Q: What does r²SCAN with HSE06 band edges give for Co vacancy in Sr2CoTaO6 (Fm-3m) (in the growth that favours it most) (remark: further charges may be stable)?
A: The formation energy with Fermi level in mid gap is 3.53 eV.

Q: What does r²SCAN with HSE06 band edges give for a Se vacancy in CuBiOSe (P4/nmm, tetragonal) (Δμ at the growth limit of lowest defect ΔHf) (remark: further charges may be stable)?
A: The formation energy with Fermi level in mid gap is 1.71 eV.

Task: estimate the r²SCAN with HSE06 band edges result for Al on Ge's site in Mg2SnGeP4 (I-4) (in the growth that favours it most) (remark: further charges may be stable).
Answer: formation energy with Fermi level in mid gap 0.36 eV

Task: estimate the r²SCAN+rVV10 with HSE06 band edges result for Nb on Ti's site in RbTi2Br9 (P2/c) (in equilibrium with the phases into which the crystal would decompose).
Answer: formation energy with Fermi level in mid gap 0.19 eV

Q: What does r²SCAN with HSE06 band edges give for interstitial S in ordered Mg₀.₅Zn₀.₅S (P4̄m2, tetragonal) (Δμ at the growth limit of lowest defect ΔHf)?
A: The formation energy with Fermi level in mid gap is 1.35 eV.

Q: What does r²SCAN+rVV10 with HSE06 band edges give for Zr on Sc's site in YScSe3 (C2/m) (site 2a at 0 0 0, in the growth that favours it most)?
A: The formation energy with Fermi level in mid gap is -0.29 eV.

Q: What does r²SCAN with HSE06 band edges give for Ti on Si's site in SrTiSiO5 (C2/c) (in the growth that favours it most) (remark: further charges may be stable)?
A: The formation energy with Fermi level in mid gap is 0.54 eV.

Q: What does r²SCAN with HSE06 band edges give for a Ti vacancy in lead zirconium titanium oxide (Pb₃ZrTi₂O₉) (Cm, monoclinic) (2a site (0.65, 0, 0.17), most favorable growth conditions for the defect) (remark: further charges may be stable)?
A: The formation energy with Fermi level in mid gap is 0.52 eV.